Calculations on the aqueous half-reaction [Fe(H3SiO4)(H2O)5]²⁺ + e⁻ ⇌ [Fe(H3SiO4)(H2O)5]⁺ (ligand, in any protonation state: silicate) with ωB97M-V/C-PCM//B3LYP-D4 with no outer waters and a literature proton hydration energy (remark: the same calculation in ωB97M-V/SMD missed its lab check) yield a standard electrode potential relative to the standard hydrogen electrode (SHE) of 1.48 V.

With rev-vdW-DF2, we obtain for the H-transfer step from adsorbed CH$_{3}$C(CH)O to the Mo(321) surface, CH$_{3}$C(CH)O* → CH$_{3}$C(C)O* + H* (remark: not checked against measurements) a reaction energy E$_{rxn}$, non-interacting separate adsorbates of -0.74 eV.

With r2SCAN+rVV10, we obtain for the reaction pyrrole → NC4H4* + H* (by N-H scission, opening one of the surface's Si-O bonds) on SiOCH model surface of methylated a-SiO$_{2}$ (2.8 Si-CH$_{3}$/nm², 1.4 OH/nm²) (1.45 nm² cell) (remark: this method missed its lab check on barriers; one patch of a glass that a learned potential made; the slab may have a lower form) a ΔE‡ (from the adsorbed state) of 2.12 eV and a TS energy relative to separated reactants of 1.43 eV.

With r2SCAN with semicore states, we obtain for an O atom (bonded to 4 In at 2.17 to 2.33 Å) in amorphous indium gallium zinc oxide with an atomic ratio of In:Ga:Zn = 10:1:1 (defect-free, quenched sample 1) (remark: such values missed their lab check; a learned potential made the glass) an electric quadrupole coupling constant C_Q of the O-17 nucleus of -2.79 MHz.

With HSE06//r2SCAN+rVV10, we obtain for OH-terminated β-Ga$_{2}$O$_{3}$(010) (5.8 terminal and 5.8 bridging groups per nm²) after exchange of 8.7 OH groups per nm² for chlorine (1.37 nm² cell) (remark: a rebuilt layer, which a real surface needn't reach) a vacuum-referenced VBM of the slab's upper half of -8.86 eV and a conduction band minimum of the slab's upper half relative to vacuum of -4.71 eV.

Calculations on a C atom (in C3H9Si; bonded to 3 H and Si; one of 3 alike) of reacted SiHMe3 (split into C3H9Si (on O) and H (on O)) on Ir(111) surface with a 1/4 ML (2×2) oxygen overlayer in fcc hollow sites (coverage 0.98 per nm²) with r2SCAN on r2SCAN+rVV10 geometries (remark: other products may be lower) yield an atoms-in-molecules (AIM) charge on C in the ground state of -0.76 e, a final-state partial charge on C from Bader analysis, including the charge of the core hole of -1.44 e, a ΔN$_{Bader}$ of the adsorbate (core-hole state minus ground state, overestimates charge transfer) of 0.24 and an initial-state C 1s CLS range over like atoms (max − min) of 0.19 eV.

Calculations on gaseous ReCl (name: rhenium monochloride) with PBE0-D3(BJ)//ωB97X-D3(BJ) (remark: not checked against measurements; includes a large, rough spin-orbit shift; a ground state's spin is unsure) yield an ionisation energy (vertical) of 7.77 eV, an adiabatic ionization energy (AIE) of 7.75 eV, a vertical electron affinity of 1.33 eV and an adiabatic EA of 1.55 eV.

Calculations on vanadium on W's site in free-standing monolayer 2H-WS2 with HSE (remark: such sites, shapes and spins missed their lab check) yield a net magnetic moment from spin at q = +1 of 2 μB, a nearest-neighbor V–S distance in charge state +1 of 2.36 Å, a net atomic charge of V from Bader analysis, charge state +1 of 1.45 e, a net magnetic moment from spin at q = 0 of 1 μB, a nearest-neighbor V–S distance in charge state 0 of 2.36 Å and a net atomic charge of V from Bader analysis, charge state 0 of 1.45 e.

Calculations on Cu in an interstitial position ($\mathrm{Cu_{i}}$) in YAG (Y$_{3}$Al$_{5}$O$_{12}$) (Ia$\bar{3}$d, cubic) with DD-RSH-CAM (remark: a lower state may be missing; the carriers may be the host's own; a charge may not be stable; a further charge may be stable; this method missed its lab check) yield a maximum stable charge state of 3 e.

Calculations on HfO$_{2}$, tetragonal, S.G. P42/nmc, N on 3.12% of anion sites, compensating O vacancies on 1.56% of O sites (stress-free, Hf32O61N2 cell) with HSE06 on r2SCAN+rVV10 geometries (remark: the same calculation in r2SCAN+rVV10 missed its lab check; the tetragonal cell is distorted, and is tetragonal only on average) yield a ΔE relative to the polar Pca2_1 phase of 55.2 meV per formula unit.

Calculations on an In atom (with a share of the trapped electrons; neighbours O at 2.14, 2.23, 2.23, 2.26 and 2.48 Å; nearest metal Zn at 3.07 Å; 3.73 Å from the defect) at interstitial H (charge -1; as a hydroxyl; nearest metals Zn at 2.6 Å, In at 2.7 Å, In at 2.8 Å, Zn at 2.9 Å and In at 3.1 Å) in amorphous indium-zinc oxide (2:1 In:Zn) with r²SCAN (remark: such values missed their lab check, which had only other elements; a learned potential made the glass; it may ionize in a larger cell; metals trap two of the electrons, and in HSE06 such forms are almost never as stable as charge +1) yield a ¹¹⁵In quadrupolar coupling constant C_Q of -81 MHz and an EFG asymmetry parameter η of 0.56.

With harmonic transition-state theory on optB88-vdW//rev-vdW-DF2, we obtain for the reaction SiHI3* → SiI3* + H* on Si-terminated NbSi2(10-12) (remark: the same calculation in rev-vdW-DF2 missed its lab check on barriers; the path may rise further; only an estimate, as no saddle converged) a log10 of the reverse rate constant in s⁻¹ at 300 °C, per site at unit coverages of 6.7 and a log10 of the reactive sticking coefficient at 300 °C of 0.0.

With HSE06+D3(BJ)//r2SCAN+rVV10, we obtain for a 2-atom Ag cluster on Si(111), with one CH3 on each top Si atom (unreacted with the surface) (remark: the same calculation in r2SCAN+rVV10 missed its lab check; may include a change of the surface itself; the flat form may be barely stable, or a saddle) an energy of the heaped or upright form less the flat-lying form of -0.05 eV.

With r²SCAN, we obtain for an O atom (neighbours Ga at 1.88 Å (which has 4 O), In at 2.12 Å (5 O), In at 2.20 Å (5 O), In at 2.51 Å (5 O); 2.2 Å from the defect) at an O vacancy holding one H (charge +1; as H on metal; the missing O was bonded to 2 In and 1 Ga; nearest metals Ga at 1.8 Å, In at 2.3 Å, In at 2.4 Å, Ga at 3.3 Å and Zn at 3.4 Å) in low-density amorphous structure of InGaZnO$_{4}$ at 4.75 grams per cubic centimetre (remark: such values missed their lab check; a learned potential made the glass) an electric quadrupole coupling constant C_Q of the O-17 nucleus of 2.81 MHz and an EFG asymmetry parameter η of 0.30.

With rev-vdW-DF2//r2SCAN+rVV10, we obtain for the etch step *HfBr + HBr(g) → *HfBr-Br + H (on 1 O) (HBr splitting its H-Br bond; once the site has reacted with 1 HBr) on bare monoclinic HfO2(-111) (1.31 nm² cell) (remark: not checked against measurements; other bonds change too; the product isn't quite the equation's) a reaction energy from the separated reactants to the product of -0.78 eV.

Calculations on dissociative electron attachment to gas-phase CHBrI$_{2}$ yielding Br⁻ and CHI$_{2}$ with B2GP-PLYP-D3(BJ)//ωB97X-D3(BJ) (remark: not checked against measurements) yield a thermochemical reaction threshold ΔE(0 K) of -0.75 eV.

With r²SCAN, we obtain for the CsCl-type NiAl(110)–C–CsCl-type NiAl(110) junction with 12.1 C atoms per nm² (listed from the bottom up, close-packed rows parallel) (remark: an idealized interface) a net Bader charge per unit area of the C of -11.1 e/nm².

Calculations on an O atom (bonded to 1 Ga and 3 Zn at 1.84 to 2.35 Å) in amorphous In-Ga-Zn oxide (In:Ga:Zn = 1:3:6) (defect-free, quenched sample 2) with r2SCAN with semicore states (remark: such values missed their lab check; a learned potential made the glass; the sign means little, as η is near 1) yield an electric quadrupole coupling constant C_Q of the O-17 nucleus of -2.59 MHz.

Calculations on polar orthorhombic (Pca21) Hf0.5Zr0.5O2 with Ti on 6.25% of the cation sites ((111) film at -2% biaxial strain, one quasi-random Hf15Zr15Ti2O64 cell, uniform polarization reversal with the polar and spacer layers swapping roles) with r2SCAN+rVV10 (remark: not checked against measurements) yield a polarization reversal barrier of 47.7 meV per formula unit, an E$_{reversed}$ − E$_{initial}$ (dopants fixed in place) of -0.3 meV per formula unit, a ½ΔP on switching, c-axis component of 58.7 μC cm⁻² and an out-of-plane P$_{s}$ of 35.0 μC cm⁻².

With rev-vdW-DF2, we obtain for AlH(CH$_{3}$)$_{2}$/γ-TiAl(110) (Al-terminated) (remark: this method missed its lab check on binding energies) a harmonic ΔG$_{ads}$ at 200 °C, 10 Pa of -0.23 eV, a harmonic ΔG$_{ads}$ at 300 °C, 10 Pa of 0.05 eV and a harmonic ΔG$_{ads}$ at 400 °C, 10 Pa of 0.32 eV.

With rev-vdW-DF2, we obtain for the reaction CCN* → C2* + N* on Al-terminated Al3Ta(110) (remark: not checked against measurements) a reaction energy E$_{rxn}$, non-interacting separate adsorbates of 0.35 eV.

With ωB97X-D3(BJ), we obtain for the reactant-side complex (gas-phase silylation, RuF5 + SiH4 → Ru(SiH3)F4 + HF) (spin multiplicity 4) a H–F distance (bond formed in the reaction) of 2.39 Å and a Mayer bond order of the H–F bond formed in the reaction of 0.00.

Calculations on the reaction SiCl3N(CH3)2* → SiCl2N(CH3)2* + Cl* on Ni/Si-terminated NiSi(111) with harmonic transition-state theory on RPBE//rev-vdW-DF2 (remark: the saddle is mainly another motion than the bond's breaking; the reactant is unbound in this method, so this means little) yield a lg(k$_{fwd}$/s⁻¹) at 200 °C of 7.5, a lg(k$_{fwd}$/s⁻¹) at 300 °C of 8.4 and a lg(k$_{fwd}$/s⁻¹) at 400 °C of 9.0.

With HSE06 (relaxed in HSE06), we obtain for V_O in a-In-Ga-Zn-O (In:Ga:Zn = 1:4:1) (174-atom sample no. 1) (remark: a learned potential made the glass; not checked against measurements; the RPA puts such levels lower in energy; corrected for the glass's own relaxation) a thermodynamic (+2/0) level measured downwards from the conduction band minimum, with the site optimized separately for each charge state of -0.31 eV.